DFT results

According to TPSS, a (0 0 1)-oriented surface of K$_2$TiBr$_4$I$_2$ in C2/m, #12 (thickness t = 12.5 Å) (remark: doubtful: it includes the strain energy of another functional's geometry) has a surface energy per unit area of 0.03 J/m².
According to PET-OMat-S (machine-learned potential), Be$_3$Zn$_4$Te$_7$ in R3m, #160 has a heat of formation of -0.40 eV atom⁻¹.